Simulation summary

Q: What does r2SCAN+U give for FrNiGaF6 (Imma)?
A: The mean net atomic charge of Fr from Bader analysis is 0.96 e, the mean net atomic charge of Ni from Bader analysis is 1.52 e, the mean net atomic charge of Ga from Bader analysis is 2.21 e and the mean net atomic charge of F from Bader analysis is -0.78 e.

Task: estimate the r2SCAN result for AcPt2Pb (Pmma, no. 51).
Answer: mean net atomic charge of Ac from Bader analysis 1.74 e, mean net atomic charge of Pt from Bader analysis -0.81 e and mean net atomic charge of Pb from Bader analysis -0.12 e